Relaxed structures from a DFT study of interstitial H at the Σ3 (112)[1-10] symmetric tilt grain boundary in diamond-cubic Si

They can include metastable forms and reference structures, such as a clean host or a free molecule. Learned potentials proposed many of the starting structures, and made any amorphous part.

A periodic cell (HSi224, charge -1), relaxed in r2SCAN:
225
Lattice="11.549 9.4297 0 -3.8497 9.4297 0 0 0 31.8957" pbc="T T T"
Si 8.55 10.25 0.084
Si -2.788 10.254 0.084
Si 0.851 10.251 0.083
Si 4.913 10.253 0.086
Si 2.88 11.47 0.446
Si 10.578 11.47 0.445
Si -0.968 11.706 0.497
Si 6.733 11.706 0.498
Si 0.884 6.324 1.68
Si 4.871 6.325 1.678
Si -2.198 8.62 1.718
Si 0.254 8.621 1.724
Si 5.505 8.62 1.721
Si 7.959 8.622 1.731
Si 4.736 15.753 1.682
Si 8.72 15.755 1.678
Si -0.975 2.999 2.673
Si 2.879 3.185 2.693
Si 2.878 5.584 2.736
Si 2.876 12.429 2.673
Si 6.731 12.614 2.695
Si 6.73 15.013 2.74
Si -0.975 5.38 2.78
Si 2.877 14.81 2.78
Si 0.978 2.342 3.817
Si 0.925 11.77 3.825
Si 4.829 11.77 3.816
Si 8.626 11.77 3.831
Si -2.819 9.415 3.861
Si 0.864 9.413 3.877
Si 4.88 9.414 3.864
Si 8.569 9.414 3.887
Si 2.878 8.641 4.892
Si 10.586 8.643 4.905
Si -0.979 6.229 4.996
Si 6.723 6.23 4.995
Si 2.876 6.284 4.977
Si 6.729 15.714 4.982
Si -0.988 8.6 5.082
Si 6.713 8.601 5.085
Si 0.952 3.126 6.029
Si 0.946 12.551 6.041
Si 4.807 12.554 6.028
Si 8.646 12.551 6.048
Si 0.959 5.479 6.094
Si 4.788 5.476 6.101
Si 4.811 14.907 6.096
Si 8.64 14.906 6.112
Si -0.983 11.762 7.14
Si 2.884 11.774 7.129
Si 6.718 11.761 7.148
Si 10.582 11.778 7.141
Si 2.885 9.414 7.151
Si 10.596 9.416 7.168
Si -0.996 9.401 7.283
Si 6.708 9.4 7.286
Si 0.953 6.265 8.317
Si 4.791 6.258 8.326
Si 0.971 8.616 8.294
Si 8.681 8.615 8.297
Si 4.807 15.693 8.317
Si 8.639 15.685 8.342
Si -2.922 8.606 8.395
Si 4.76 8.608 8.366
Si 2.86 3.131 9.344
Si 2.89 12.565 9.335
Si -0.969 3.132 9.354
Si 6.727 5.496 9.438
Si 6.715 12.559 9.354
Si -0.968 5.501 9.454
Si 2.866 5.498 9.456
Si 6.713 14.925 9.472
Si 0.949 2.281 10.417
Si 0.954 11.749 10.366
Si 4.795 11.725 10.421
Si 8.649 11.741 10.396
Si 0.961 9.405 10.506
Si 8.662 9.395 10.507
Si 4.77 9.397 10.608
Si -2.918 9.377 10.66
Si -0.954 6.297 11.701
Si 2.852 6.314 11.696
Si 6.758 6.313 11.665
Si 6.752 8.675 11.692
Si 6.69 15.733 11.716
Si -0.907 8.665 11.756
Si 2.811 8.677 11.768
Si 10.507 8.669 11.794
Si 0.965 12.635 12.496
Si 8.612 12.59 12.545
Si 0.961 3.034 12.597
Si 4.854 12.44 12.615
Si 0.958 5.389 12.732
Si 4.813 5.527 12.704
Si 4.786 14.805 12.743
Si 8.642 14.918 12.719
Si 2.962 2.447 13.715
Si 2.826 11.872 13.703
Si 10.526 11.889 13.729
H 8.092 7.769 13.754
Si 6.799 11.735 13.78
Si 7.552 9.255 13.888
Si -0.279 9.584 13.916
Si 2.19 9.589 13.92
Si 9.949 9.617 13.938
Si 0.959 5.3 15.073
Si 4.817 5.448 15.06
Si 4.811 14.711 15.078
Si 8.64 14.872 15.071
Si 6.772 13.444 15.445
Si -1.015 4.06 15.474
Si 2.933 4.052 15.47
Si 2.841 13.466 15.466
Si -0.866 8.625 16.032
Si 2.784 8.624 16.03
Si 10.472 8.617 16.034
Si 6.842 8.632 16.07
Si 0.96 7.178 16.442
Si -2.895 7.406 16.396
Si 4.82 7.406 16.399
Si 8.648 7.157 16.45
Si -1.037 3.121 17.621
Si 2.953 3.125 17.624
Si 2.817 12.553 17.623
Si 6.802 12.566 17.618
Si -0.268 10.256 17.674
Si 2.188 10.257 17.667
Si 7.413 10.268 17.694
Si 9.872 10.255 17.666
Si 0.958 6.262 18.638
Si 4.812 6.444 18.621
Si 4.814 15.688 18.643
Si 8.665 15.877 18.621
Si 0.955 3.862 18.68
Si 4.812 4.066 18.725
Si 4.811 13.292 18.685
Si 8.659 13.499 18.724
Si -0.937 7.107 19.773
Si 2.859 7.103 19.761
Si 6.765 7.108 19.772
Si -0.881 9.464 19.832
Si 2.808 9.459 19.811
Si 6.818 9.466 19.846
Si 10.501 9.461 19.809
Si 6.711 16.535 19.764
Si 0.949 0.804 20.851
Si 0.956 3.162 20.924
Si 4.801 10.233 20.861
Si 0.964 12.646 20.94
Si 4.805 12.589 20.926
Si 8.663 12.647 20.938
Si 0.975 10.276 21.029
Si 8.675 10.276 21.038
Si -0.956 3.971 22.05
Si 2.875 3.967 22.037
Si -0.96 6.327 21.99
Si 2.879 6.32 21.972
Si 6.738 6.327 21.988
Si 6.724 13.397 22.037
Si 6.731 15.75 21.972
Si 2.894 13.402 22.052
Si 0.969 7.114 23.088
Si 4.799 7.097 23.079
Si 8.668 7.115 23.086
Si -2.912 9.46 23.118
Si 4.786 9.458 23.123
Si 8.65 16.528 23.08
Si 0.979 9.475 23.231
Si 8.68 9.475 23.236
Si -0.99 10.259 24.242
Si 6.71 10.259 24.245
Si -0.961 3.192 24.279
Si 2.876 3.18 24.259
Si 2.905 10.272 24.345
Si 10.607 10.272 24.346
Si 2.888 12.622 24.28
Si 6.726 12.61 24.258
Si 0.972 6.315 25.291
Si 4.791 6.31 25.286
Si 4.822 15.745 25.289
Si 8.642 15.741 25.286
Si 0.967 3.95 25.404
Si 4.797 3.942 25.394
Si 4.817 13.379 25.404
Si 8.647 13.372 25.393
Si -0.97 7.126 26.314
Si 6.729 7.126 26.313
Si 2.884 7.166 26.363
Si 6.733 16.596 26.362
Si -0.985 9.469 26.451
Si 6.714 9.469 26.452
Si 2.89 9.499 26.608
Si 10.592 9.499 26.608
Si 0.989 3.14 27.644
Si 0.924 12.569 27.638
Si 4.838 12.57 27.644
Si 8.623 12.569 27.637
Si -2.822 10.205 27.73
Si 0.88 10.204 27.706
Si 4.876 10.205 27.731
Si 8.58 10.204 27.706
Si -0.969 6.241 28.441
Si 6.73 6.241 28.441
Si 2.882 6.431 28.547
Si 6.732 15.86 28.546
Si -0.97 3.922 28.661
Si 2.882 4.071 28.684
Si 2.88 13.351 28.662
Si 6.732 13.5 28.684
Si -2.816 7.003 29.669
Si 0.879 7.002 29.668
Si 4.884 7.003 29.67
Si 4.729 16.432 29.668
Si -2.199 9.292 29.876
Si 0.266 9.293 29.867
Si 5.5 9.292 29.877
Si 7.965 9.293 29.867
Si -0.97 4 31.011
Si 2.881 4.153 31.021
Si 2.881 13.429 31.012
Si 6.731 13.582 31.02
Si 0.909 5.401 31.423
Si 4.852 5.401 31.423
Si 4.76 14.832 31.424
Si 8.701 14.831 31.423

A periodic cell (HSi224, charge -1), relaxed in r2SCAN:
225
Lattice="11.549 9.4297 0 -3.8497 9.4297 0 0 0 31.8957" pbc="T T T"
Si -2.783 10.245 0.088
Si 0.853 10.242 0.086
Si 4.915 10.245 0.089
Si 8.552 10.242 0.089
Si 2.882 11.463 0.448
Si 10.582 11.462 0.447
Si -0.963 11.699 0.499
Si 6.735 11.699 0.5
Si 0.89 6.315 1.684
Si 4.875 6.316 1.68
Si -2.192 8.612 1.725
Si 0.263 8.613 1.734
Si 5.507 8.612 1.726
Si 7.962 8.613 1.735
Si 4.739 15.745 1.684
Si 8.725 15.746 1.679
Si -0.97 2.99 2.675
Si 2.885 3.176 2.697
Si 2.884 5.575 2.742
Si 2.879 12.42 2.676
Si 6.734 12.606 2.697
Si 6.733 15.005 2.74
Si -0.969 5.371 2.781
Si 2.88 14.801 2.783
Si 0.983 2.332 3.818
Si 0.93 11.761 3.832
Si 4.832 11.762 3.82
Si 8.63 11.76 3.831
Si -2.815 9.405 3.868
Si 0.874 9.404 3.891
Si 4.885 9.406 3.869
Si 8.572 9.404 3.891
Si 2.891 8.632 4.912
Si 6.738 18.061 4.91
Si -0.972 6.219 4.997
Si 6.726 6.219 4.998
Si 2.885 6.274 4.984
Si 6.734 15.704 4.982
Si -0.983 8.59 5.088
Si 6.717 8.59 5.089
Si 0.961 3.115 6.029
Si 0.952 12.539 6.05
Si 4.809 12.546 6.032
Si 8.651 12.539 6.048
Si 0.966 5.468 6.097
Si 4.796 5.465 6.111
Si 4.815 14.899 6.097
Si 8.645 14.895 6.108
Si -0.979 11.75 7.147
Si 2.89 11.767 7.141
Si 6.721 11.751 7.146
Si 10.589 11.765 7.136
Si 2.903 9.405 7.177
Si 10.6 9.404 7.175
Si -0.988 9.389 7.29
Si 6.711 9.39 7.291
Si 4.8 6.243 8.34
Si 0.963 6.255 8.318
Si 0.982 8.606 8.301
Si 8.679 8.606 8.304
Si 4.813 15.685 8.318
Si 8.649 15.673 8.336
Si -2.918 8.594 8.398
Si 4.785 8.593 8.403
Si -0.952 3.122 9.343
Si 2.867 3.117 9.351
Si -0.96 5.488 9.448
Si 6.715 12.549 9.351
Si 2.893 12.552 9.351
Si 2.871 5.483 9.465
Si 2.892 14.921 9.453
Si 6.722 14.915 9.463
Si 0.954 2.269 10.425
Si 0.956 11.735 10.383
Si 4.804 11.697 10.423
Si 8.659 11.739 10.374
Si 0.975 9.391 10.509
Si 8.673 9.396 10.514
Si -2.902 9.365 10.66
Si 4.795 9.364 10.667
Si -0.938 6.296 11.685
Si 2.849 6.295 11.703
Si 6.763 6.293 11.696
Si 6.699 15.724 11.704
Si -0.895 8.657 11.753
Si 2.813 8.658 11.794
Si 6.808 8.659 11.765
Si 10.512 8.66 11.79
Si 0.946 12.618 12.515
Si 8.657 12.625 12.503
Si 0.969 3.006 12.611
Si 4.797 12.43 12.61
Si 0.949 5.367 12.737
Si 4.807 5.511 12.72
Si 4.805 14.792 12.742
Si 8.658 14.945 12.721
Si 2.795 11.857 13.736
Si 6.805 11.862 13.725
Si 10.509 11.867 13.727
Si 2.959 2.425 13.76
Si -0.285 9.563 13.908
Si 2.171 9.573 13.937
Si 7.424 9.573 13.929
Si 9.89 9.578 13.938
Si 0.955 5.304 15.074
Si 4.807 5.434 15.066
Si 4.8 14.713 15.08
Si 8.652 14.863 15.074
Si -1.009 4.043 15.481
Si 2.911 4.059 15.483
Si 2.834 13.458 15.483
Si 6.773 13.463 15.48
Si -0.879 8.604 16.011
Si 2.781 8.616 16.046
Si 6.835 8.617 16.044
Si 10.477 8.616 16.047
H 0.493 11.024 15.998
Si 0.946 7.175 16.449
Si -2.893 7.392 16.405
Si 4.807 7.394 16.39
Si 8.655 7.164 16.451
Si -0.115 10.393 17.376
Si -1.031 3.124 17.636
Si 2.916 3.168 17.637
Si 2.826 12.536 17.633
Si 6.799 12.549 17.64
Si 2.262 10.23 17.718
Si 7.43 10.251 17.689
Si 9.887 10.255 17.682
Si 4.817 6.441 18.621
Si 8.668 15.875 18.636
Si 0.942 3.889 18.714
Si 4.809 4.062 18.715
Si 0.933 6.282 18.654
Si 4.804 13.294 18.692
Si 8.659 13.496 18.733
Si 4.81 15.691 18.652
Si -0.898 9.521 19.691
Si 2.86 7.096 19.764
Si 6.76 7.107 19.778
Si -0.947 7.164 19.779
Si 2.835 9.444 19.848
Si 6.824 9.461 19.849
Si 10.523 9.467 19.827
Si 6.711 16.54 19.765
Si -2.862 10.226 20.848
Si 0.948 3.151 20.942
Si 4.814 10.228 20.882
Si 0.96 12.631 20.927
Si 4.806 12.587 20.935
Si 8.665 12.644 20.948
Si 0.939 10.258 20.982
Si 8.683 10.274 21.038
Si 2.876 3.959 22.035
Si -0.963 6.331 21.977
Si 2.878 6.309 21.972
Si 6.737 6.32 21.993
Si 2.885 13.393 22.047
Si 6.725 13.397 22.042
Si 6.732 15.75 21.975
Si -0.957 3.975 22.061
Si -2.896 7.103 23.078
Si 0.966 7.117 23.078
Si 4.797 7.094 23.079
Si 8.668 7.111 23.087
Si -2.917 9.465 23.116
Si 4.794 9.456 23.139
Si 0.97 9.479 23.198
Si 8.681 9.472 23.24
Si -0.99 10.252 24.238
Si -0.965 3.187 24.286
Si 2.876 3.172 24.257
Si 2.894 10.266 24.334
Si 6.715 10.256 24.256
Si 2.886 12.616 24.278
Si 6.727 12.607 24.264
Si 10.607 10.267 24.352
Si 0.972 6.314 25.282
Si 4.791 6.306 25.287
Si 4.822 15.741 25.291
Si 8.641 15.739 25.284
Si 0.968 3.948 25.401
Si 4.796 3.938 25.393
Si 4.814 13.375 25.404
Si 8.646 13.371 25.399
Si -0.969 7.122 26.313
Si 6.729 7.121 26.315
Si 2.882 7.163 26.361
Si -0.983 9.465 26.448
Si 6.734 16.593 26.364
Si 6.719 9.464 26.462
Si 2.889 9.496 26.602
Si 10.589 9.495 26.614
Si 0.99 3.137 27.641
Si 0.925 12.563 27.637
Si 4.838 12.564 27.644
Si 8.623 12.565 27.641
Si -2.82 10.201 27.729
Si 0.881 10.199 27.705
Si 4.874 10.2 27.73
Si 8.582 10.2 27.716
Si -0.968 6.236 28.441
Si 6.731 6.235 28.443
Si 2.883 6.426 28.545
Si 6.732 15.855 28.548
Si -0.968 3.917 28.662
Si 2.883 4.066 28.683
Si 2.88 13.345 28.663
Si 6.731 13.495 28.686
Si -2.814 6.997 29.67
Si 0.881 6.996 29.669
Si 4.884 6.997 29.671
Si 4.73 16.426 29.671
Si -2.196 9.286 29.876
Si 0.268 9.286 29.868
Si 5.499 9.286 29.878
Si 7.964 9.286 29.873
Si -0.967 3.993 31.012
Si 2.883 4.146 31.021
Si 2.882 13.422 31.013
Si 6.732 13.576 31.023
Si 0.912 5.395 31.425
Si 4.854 5.394 31.424
Si 4.761 14.824 31.426
Si 8.704 14.824 31.424

A periodic cell (HSi224, charge -1), relaxed in r2SCAN:
225
Lattice="11.549 9.4297 0 -3.8497 9.4297 0 0 0 31.8957" pbc="T T T"
Si 8.566 10.249 0.083
Si -2.77 10.253 0.086
Si 0.867 10.25 0.081
Si 4.929 10.253 0.086
Si 2.896 11.469 0.445
Si 10.595 11.469 0.445
Si -0.95 11.706 0.498
Si 6.749 11.706 0.498
Si 0.905 6.323 1.681
Si 4.89 6.324 1.678
Si -2.176 8.62 1.721
Si 0.278 8.621 1.726
Si 5.522 8.619 1.72
Si 7.976 8.621 1.73
Si 4.755 15.753 1.682
Si 8.74 15.754 1.679
Si -0.955 2.998 2.673
Si 2.9 3.184 2.695
Si 2.899 5.584 2.74
Si 2.895 12.428 2.673
Si 6.75 12.614 2.695
Si 6.749 15.014 2.74
Si -0.953 5.379 2.779
Si 2.895 14.808 2.778
Si 0.999 2.341 3.817
Si 0.946 11.77 3.829
Si 4.849 11.769 3.817
Si 8.646 11.769 3.829
Si -2.798 9.414 3.865
Si 0.894 9.413 3.879
Si 4.9 9.413 3.862
Si 8.589 9.412 3.885
Si 2.906 8.642 4.906
Si 6.755 18.071 4.907
Si -0.954 6.229 4.993
Si 6.744 6.226 4.993
Si 2.901 6.284 4.983
Si 6.75 15.713 4.983
Si -0.959 8.6 5.075
Si 6.732 8.597 5.079
Si 0.975 3.125 6.03
Si 8.669 12.549 6.046
Si 0.967 12.551 6.046
Si 4.829 12.553 6.029
Si 0.982 5.478 6.096
Si 4.815 5.476 6.109
Si 4.831 14.906 6.095
Si 8.665 14.905 6.105
Si -0.944 2.347 7.14
Si -0.962 11.763 7.145
Si 2.906 11.778 7.135
Si 6.742 11.754 7.143
Si 2.918 9.417 7.172
Si 10.615 9.415 7.172
Si -0.963 9.401 7.271
Si 6.729 9.395 7.277
Si 0.98 6.265 8.319
Si 4.822 6.258 8.338
Si 0.998 8.616 8.297
Si 8.691 8.613 8.296
Si 4.834 15.691 8.317
Si 8.67 15.683 8.333
Si -2.886 8.605 8.374
Si 4.801 8.607 8.392
Si 6.746 12.547 9.349
Si 2.914 12.568 9.342
Si -0.94 3.131 9.35
Si 2.883 3.137 9.35
Si -0.942 5.5 9.452
Si 2.894 5.501 9.461
Si 2.912 14.936 9.458
Si 6.745 14.908 9.452
Si 0.974 2.295 10.428
Si 4.822 11.713 10.415
Si 8.681 11.739 10.396
Si 0.976 11.751 10.369
Si 0.991 9.406 10.508
Si 8.699 9.393 10.508
Si -2.865 9.394 10.619
Si 4.818 9.382 10.654
Si -0.924 6.299 11.697
Si 2.865 6.307 11.703
Si 6.781 6.318 11.703
Si -0.879 8.666 11.749
Si 10.576 8.661 11.724
Si 6.731 15.727 11.676
Si 2.834 8.67 11.778
Si 6.817 8.68 11.763
Si 0.961 12.633 12.5
Si 8.714 12.591 12.545
Si 0.914 3.005 12.626
Si 4.81 12.472 12.59
Si 0.971 5.365 12.732
Si 4.824 5.523 12.715
Si 4.829 14.834 12.748
Si 8.672 14.919 12.708
Si 2.949 2.445 13.706
Si 2.816 11.869 13.713
Si 6.793 11.89 13.72
H 9.196 7.755 13.758
Si 10.519 11.737 13.794
Si 9.755 9.236 13.895
Si -0.274 9.587 13.914
Si 2.194 9.583 13.923
Si 7.364 9.618 13.924
Si 0.96 5.294 15.071
Si 4.818 5.44 15.068
Si 4.812 14.717 15.082
Si 8.668 14.879 15.063
Si -1.006 4.035 15.437
Si 2.933 4.045 15.467
Si 2.846 13.464 15.473
Si 6.785 13.48 15.475
Si -0.865 8.623 16.029
Si 2.782 8.622 16.033
Si 6.84 8.623 16.03
Si 10.474 8.625 16.07
Si 0.96 7.173 16.438
Si -2.898 7.407 16.397
Si 4.815 7.404 16.398
Si 8.657 7.162 16.455
Si -1.031 3.142 17.606
Si 2.954 3.123 17.624
Si 2.819 12.548 17.627
Si 6.808 12.553 17.627
Si -0.269 10.254 17.674
Si 2.187 10.255 17.669
Si 7.438 10.255 17.676
Si 9.897 10.274 17.674
Si 0.96 6.264 18.636
Si 4.811 6.444 18.622
Si 4.798 15.686 18.646
Si 8.662 15.877 18.619
Si 0.957 3.865 18.679
Si 4.813 4.064 18.724
Si 4.812 13.289 18.686
Si 8.666 13.5 18.725
Si -0.937 7.106 19.772
Si 2.858 7.104 19.761
Si 6.759 7.104 19.78
Si -0.879 9.462 19.833
Si 2.811 9.459 19.812
Si 6.824 9.462 19.833
Si 10.506 9.467 19.815
Si 6.706 16.539 19.756
Si 0.954 0.805 20.855
Si 0.96 3.163 20.922
Si 4.807 10.232 20.855
Si 0.968 12.646 20.94
Si 4.81 12.588 20.928
Si 8.667 12.646 20.938
Si 0.978 10.276 21.029
Si 8.676 10.277 21.036
Si -0.951 3.97 22.05
Si 2.878 3.967 22.037
Si -0.956 6.326 21.989
Si 2.883 6.319 21.971
Si 6.74 6.326 21.994
Si 6.73 13.399 22.037
Si 6.733 15.752 21.966
Si 2.899 13.4 22.052
Si -2.896 7.098 23.077
Si 0.974 7.114 23.087
Si 4.802 7.097 23.082
Si 8.673 7.115 23.087
Si -2.905 9.46 23.119
Si 4.794 9.458 23.12
Si 0.984 9.474 23.231
Si 8.682 9.475 23.235
Si -0.983 10.259 24.244
Si 6.715 10.26 24.246
Si -0.954 3.192 24.279
Si 2.883 3.18 24.259
Si 2.912 10.271 24.343
Si 10.611 10.272 24.343
Si 2.895 12.621 24.28
Si 6.732 12.611 24.258
Si 0.98 6.315 25.29
Si 4.798 6.31 25.288
Si 4.829 15.745 25.289
Si 8.649 15.741 25.284
Si 0.975 3.949 25.404
Si 4.804 3.942 25.394
Si 4.824 13.379 25.404
Si 8.654 13.372 25.393
Si -0.963 7.126 26.313
Si 6.737 7.126 26.314
Si 2.891 7.166 26.364
Si 6.742 16.596 26.362
Si -0.976 9.468 26.452
Si 6.722 9.469 26.453
Si 2.9 9.498 26.607
Si 10.6 9.499 26.607
Si 0.999 3.14 27.644
Si 0.934 12.569 27.637
Si 4.848 12.57 27.644
Si 8.634 12.569 27.636
Si -2.813 10.205 27.731
Si 0.89 10.204 27.704
Si 4.886 10.206 27.731
Si 8.589 10.204 27.704
Si -0.959 6.241 28.441
Si 6.741 6.241 28.441
Si 2.893 6.431 28.548
Si 6.743 15.86 28.546
Si -0.959 3.921 28.662
Si 2.893 4.07 28.684
Si 2.891 13.351 28.662
Si 6.743 13.5 28.684
Si -2.804 7.003 29.67
Si 0.89 7.002 29.668
Si 4.895 7.003 29.67
Si 4.74 16.431 29.667
Si -2.186 9.292 29.876
Si 0.278 9.292 29.866
Si 5.512 9.292 29.876
Si 7.977 9.292 29.867
Si -0.955 3.999 31.012
Si 2.895 4.152 31.021
Si 2.895 13.429 31.012
Si 6.745 13.582 31.021
Si 0.924 5.401 31.424
Si 4.866 5.4 31.423
Si 4.774 14.831 31.424
Si 8.715 14.831 31.424

A periodic cell (HSi224, charge -1), relaxed in r2SCAN:
225
Lattice="11.549 9.4297 0 -3.8497 9.4297 0 0 0 31.8957" pbc="T T T"
Si -2.771 10.248 0.089
Si 0.866 10.245 0.084
Si 4.929 10.248 0.088
Si 8.565 10.245 0.084
Si 2.895 11.465 0.447
Si 10.594 11.465 0.448
Si -0.95 11.702 0.499
Si 6.748 11.701 0.499
Si 0.905 6.319 1.683
Si 4.89 6.32 1.68
Si -2.176 8.616 1.725
Si 0.278 8.618 1.733
Si 5.522 8.616 1.725
Si 7.977 8.618 1.734
Si 4.754 15.749 1.684
Si 8.74 15.75 1.681
Si -0.954 2.995 2.675
Si 2.901 3.181 2.696
Si 2.899 5.581 2.741
Si 2.895 12.424 2.674
Si 6.751 12.611 2.696
Si 6.749 15.01 2.742
Si -0.954 5.376 2.782
Si 2.895 14.805 2.782
Si 1 2.338 3.817
Si 0.947 11.767 3.831
Si 4.85 11.767 3.817
Si 8.646 11.767 3.831
Si -2.797 9.412 3.868
Si 0.891 9.41 3.89
Si 4.902 9.411 3.868
Si 8.589 9.41 3.89
Si 2.907 8.639 4.912
Si 6.757 18.069 4.91
Si -0.954 6.226 4.997
Si 6.744 6.226 4.998
Si 2.902 6.282 4.984
Si 6.753 15.711 4.984
Si -0.965 8.597 5.087
Si 6.734 8.597 5.088
Si 0.98 3.123 6.027
Si 0.971 12.547 6.048
Si 8.67 12.547 6.048
Si 4.829 12.553 6.028
Si 0.984 5.476 6.097
Si 4.814 5.473 6.111
Si 4.834 14.906 6.096
Si 8.665 14.903 6.111
Si -0.939 2.346 7.136
Si -0.959 11.759 7.145
Si 2.91 11.775 7.137
Si 6.74 11.759 7.144
Si 2.921 9.414 7.178
Si 10.622 9.414 7.175
Si -0.968 9.398 7.288
Si 6.73 9.398 7.29
Si 0.984 6.263 8.318
Si 4.819 6.252 8.341
Si 1 8.613 8.302
Si 8.701 8.615 8.3
Si 4.834 15.694 8.317
Si 8.671 15.682 8.34
Si -2.895 8.603 8.4
Si 4.803 8.602 8.404
Si -0.93 3.134 9.344
Si 2.888 3.128 9.349
Si 2.917 12.563 9.344
Si 6.737 12.559 9.348
Si -0.937 5.502 9.456
Si 2.891 5.494 9.466
Si 2.913 14.932 9.452
Si 6.742 14.924 9.464
Si 0.977 2.28 10.424
Si 0.981 11.746 10.371
Si 4.825 11.708 10.42
Si 8.681 11.749 10.37
Si 0.996 9.404 10.509
Si 8.697 9.406 10.507
Si -2.878 9.376 10.662
Si 4.817 9.376 10.668
Si -0.91 6.308 11.699
Si 2.873 6.304 11.707
Si 6.785 6.305 11.694
Si 6.721 15.733 11.705
Si -0.87 8.672 11.764
Si 2.83 8.669 11.793
Si 6.833 8.671 11.76
Si 10.536 8.668 11.784
Si 0.975 12.628 12.499
Si 8.683 12.64 12.497
Si 0.985 3.018 12.609
Si 4.824 12.443 12.605
Si 4.833 5.515 12.715
Si 4.825 14.803 12.745
Si 8.682 14.957 12.722
Si 0.979 5.376 12.753
Si 2.982 2.451 13.742
Si 2.821 11.87 13.728
Si 6.833 11.879 13.717
Si 10.53 11.875 13.723
Si -0.271 9.586 13.927
Si 2.193 9.585 13.937
Si 7.465 9.597 13.909
Si 9.92 9.587 13.928
Si 0.986 5.284 15.092
Si 4.838 5.463 15.062
Si 4.825 14.719 15.084
Si 8.676 14.87 15.073
Si -0.991 4.042 15.482
Si 2.968 4.06 15.505
Si 2.853 13.473 15.484
Si 6.797 13.471 15.481
Si -0.842 8.601 16.034
Si 2.794 8.617 16.027
Si 6.867 8.649 16.006
Si 10.486 8.617 16.041
Si 4.846 7.451 16.346
Si -2.879 7.402 16.399
Si 0.986 7.159 16.461
Si 8.66 7.171 16.451
H 3.266 5.834 17.492
Si -1.021 3.12 17.636
Si 2.966 3.095 17.637
Si 2.827 12.53 17.633
Si 6.809 12.546 17.636
Si -0.27 10.233 17.677
Si 2.192 10.24 17.669
Si 7.438 10.25 17.684
Si 9.891 10.256 17.674
Si 4.531 6.332 18.431
Si 8.644 15.875 18.629
Si 0.975 3.866 18.684
Si 0.956 6.265 18.655
Si 4.812 13.297 18.681
Si 8.666 13.495 18.727
Si 4.754 15.699 18.655
Si 4.821 4.006 18.756
Si 6.617 7.047 19.692
Si -0.953 7.091 19.775
Si 2.818 7.124 19.81
Si -0.882 9.446 19.839
Si 6.808 9.403 19.821
Si 2.801 9.468 19.828
Si 10.503 9.451 19.817
Si 6.677 16.524 19.751
Si 4.811 10.229 20.845
Si 0.952 0.798 20.853
Si 0.958 3.156 20.926
Si 4.807 12.585 20.924
Si 8.661 12.633 20.939
Si 0.967 10.267 21.046
Si 8.654 10.259 21.015
Si 0.969 12.624 20.966
Si 6.731 6.329 21.94
Si -0.957 3.962 22.05
Si 2.876 3.968 22.041
Si -0.967 6.317 21.994
Si 2.877 6.323 22
Si 6.725 13.395 22.034
Si 6.722 15.747 21.967
Si 2.899 13.404 22.054
Si 0.96 7.101 23.103
Si 4.813 7.089 23.078
Si 8.65 7.102 23.071
Si -2.909 9.453 23.119
Si 4.791 9.451 23.113
Si 8.643 16.521 23.077
Si 0.977 9.458 23.242
Si 8.675 9.463 23.221
Si -0.989 10.254 24.247
Si 6.711 10.253 24.239
Si -0.959 3.183 24.279
Si 2.878 3.175 24.26
Si 2.91 10.266 24.339
Si 10.602 10.262 24.337
Si 2.895 12.617 24.279
Si 6.728 12.604 24.256
Si 0.969 6.305 25.302
Si 4.8 6.306 25.285
Si 4.823 15.741 25.281
Si 8.641 15.735 25.286
Si 0.969 3.94 25.407
Si 4.803 3.938 25.392
Si 4.822 13.375 25.404
Si 8.65 13.367 25.392
Si -0.972 7.12 26.32
Si 6.735 7.12 26.315
Si 2.889 7.159 26.361
Si 6.72 9.463 26.449
Si 6.733 16.588 26.361
Si -0.982 9.463 26.455
Si 2.897 9.492 26.604
Si 10.594 9.492 26.603
Si 0.994 3.133 27.647
Si 0.932 12.564 27.636
Si 4.846 12.565 27.644
Si 8.63 12.564 27.636
Si -2.82 10.199 27.732
Si 0.887 10.199 27.704
Si 4.883 10.2 27.729
Si 8.585 10.199 27.703
Si -0.965 6.236 28.446
Si 6.739 6.237 28.443
Si 2.891 6.426 28.546
Si 6.739 15.856 28.547
Si -0.963 3.916 28.664
Si 2.891 4.065 28.684
Si 2.888 13.347 28.662
Si 6.74 13.495 28.685
Si -2.81 6.998 29.675
Si 0.888 6.997 29.668
Si 4.893 6.998 29.671
Si 4.738 16.427 29.67
Si -2.19 9.286 29.877
Si 0.275 9.287 29.867
Si 5.511 9.287 29.876
Si 7.976 9.287 29.866
Si -0.958 3.995 31.014
Si 2.894 4.149 31.021
Si 2.893 13.425 31.013
Si 6.743 13.578 31.022
Si 0.922 5.397 31.425
Si 4.864 5.396 31.424
Si 4.772 14.826 31.426
Si 8.713 14.825 31.427
